DFT results

Formula  Case  Functional  Remark  Ru–O distance in the transition state, breaking bond [angstrom]  abs(ν$_{imag}$) at the TS, rigid slab [cm^-1]  q$_{Bader}$(ads) at the TS [e]  ZPE difference between transition state and initial state [eV]
bond-breaking step RuOF4* → RuF4* + O* on zinc-precovered ruthenium (0001), 15.7 Zn nm⁻²  1.02 nm² cell  rev-vdW-DF2  the barrier may be far too high, as the path may not begin at the reactant's lowest pose  2.39  245  -2.43  -0.02